Compound  Symmetry  Functional  Transport spin polarisation P_t [%]  ω_p,min over all directions [eV]  ω_p (maximum over directions) [eV]  Resistivity–mean free path product [10⁻¹⁶ Ω m²]  (ρλ)_min (best transport axis) [10⁻¹⁶ Ω m²]  ρλ figure of merit along the least favorable axis [10⁻¹⁶ Ω m²]
TiFe3  Fm-3m  DFT-r2SCAN  -11  4.72  4.72  10.3  10.3  10.3
Mn3Pt  P-4m2  DFT-r2SCAN  0.0  3.44  3.98  13.9  13.2  15.3
orthorhombic ThMn2AlSi2  Cmmm  DFT-r2SCAN  0.0  2.38  2.95  22.2  19.3  28.2
tetragonal Ti2Mn3NiC  P4/mmm  DFT-r2SCAN  -33  2.12  3.73  14.3  10.9  38.7